Calculated properties

PBE gives a neutral Pb vacancy in rock-salt PbSe in Fm-3m (32-atom cell) an average outward displacement of the defect's nearest neighbors of 0.048 angstrom and a greatest distance moved by any host atom of 0.070 angstrom.